When substitutional F at a site 4.2 Å below the Ru(0001) surface is calculated with RPBE on rescaled rev-vdW-DF2 geometries (remark: the same calculation in rev-vdW-DF2 missed its lab check on pure metals), the substitution energy (F taken from gaseous HF minus ½ H2, Ru returned to solid Ru) is 4.59 eV.
When an In atom (neighbours O at 2.11, 2.13, 2.17, 2.18, 2.20 and 2.61 Å; nearest metal Zn at 3.14 Å; 3.73 Å from the defect) at an O vacancy (charge +1; the missing O was bonded to 2 In and 2 Ga; nearest metals In at 2.1 Å, Ga at 2.3 Å, In at 2.3 Å, Ga at 2.4 Å and In at 3.0 Å) in amorphous In-Ga-Zn oxide (In:Ga:Zn = 3:2:1) is calculated with r2SCAN (remark: not checked against measurements; a learned potential made the glass; it may ionize in a larger cell; this method's Ga and In couplings were 30 to 70% too small in two measured radicals; the isotropic part lacks core polarization; this form is never the stable one in HSE06), the isotropic ¹¹⁵In hyperfine coupling is 212 MHz, the principal ¹¹⁵In hyperfine value (smallest in size) is 212 MHz, the principal ¹¹⁵In hyperfine value (middle in size) is 212 MHz and the principal ¹¹⁵In hyperfine value (largest in size) is 213 MHz.
When polar orthorhombic (Pca2_1) HfO2, Ce on 12.5% of cation sites, dopants filling adjacent cation planes in turn, planes normal to the polar phase's c axis (uniform P → −P switching, O through the cation planes via Pbcm, unstressed Hf28Ce4O64 cell) is calculated with PBEsol (remark: the same calculation in r2SCAN+rVV10 missed its lab check; real films switch at far lower fields), the intrinsic coercive field from the path's steepest slope (forward) is 16.5 MV/cm and the intrinsic coercive field from the path's steepest slope (backward) is 16.4 MV/cm.
We ran DD-PBE0 + transition-state theory with r2SCAN prefactors on H_i defect in amorphous In-Ga oxide, cation ratio In:Ga = 1:2 (mean value over samples) (remark: a learned potential made the glass; the activation energy is too high, to judge by measurements) and found that its activation energy of the defect's diffusivity (charge +1, 100 to 400 °C) is 1.38 eV.
We ran RPBE//rev-vdW-DF2 on SiHCl3* dissociation to SiHCl2* + Cl* at the (111) surface of copper and found that its energy of the transition state relative to the gas-phase reactant is 1.49 eV.
When a C atom (bonded to 3 Si at 1.86 to 1.90 Å and 1 Al at 1.99 Å; 0.8 Å into the 4H-SiC from the interface at the C face (000-1) of 4H-SiC) in a stack of Al2O3 film on (0001)-oriented 4H-SiC is calculated with PBEsol ΔSCF on HSE06 geometries (remark: atoms' shifts narrowly missed their lab check; one small model of the interface), the core-level C 1s binding-energy shift (relative to the mean line inside the 4H-SiC) is 0.01 eV, the initial-state part of the C 1s shift (relative to the mean line inside the 4H-SiC) is -0.05 eV and the final-state (screening) part of the C 1s shift (relative to the mean line inside the 4H-SiC) is 0.06 eV.
When an isolated neutral Cl–Co atom pair (lowest electronic state found, classical scattering, repulsive part of the potential, Cl projectile on a stationary Co target, lab-frame energy) is calculated with scalar-relativistic r2SCAN (remark: not checked against measurements), the nuclear stopping cross section (at 160 eV) is 219 eV Å², the nuclear stopping cross section (at 480 eV) is 398 eV Å², the nuclear stopping cross section (at 1602 eV) is 702 eV Å² and the nuclear stopping cross section (at 4805 eV) is 994 eV Å².
When CH3C(CH2)(CH3)N on the Al-terminated (110) surface of Al3Ta is calculated with rev-vdW-DF2, the net Bader charge on the adsorbate is -2.20 e, the work function change on adsorption (one adsorbate per 1.4 nm²) is -0.10 eV and the highest harmonic wavenumber of the adsorbate is 3006 cm-1.